DFT results

Q: What does PBEsol ΔSCF on r2SCAN+rVV10 geometries give for a surface O atom (bonded to H and Hf, and to Al of the adsorbate; 0.2 Å below the adsorbate-free surface's top heavy atom) beside the adsorbed product of the step O-H* + AlMe2(OiPr) → O-AlMe(OiPr)* + CH4 on hydroxylated m-HfO₂(1̄11) with 2.3 terminal OH, 2.3 bridging OH and 2.3 H₂O per nm² (coverage 0.76 per nm²) (remark: its lab check passed, but had no case like this; the product may have lower forms)?
A: The BE(O 1s) relative to E_vac of the surface prior to adsorption (single-line experimental calibration) is 537.28 eV and the O 1s binding energy shift relative to the substrate peak is 2.39 eV.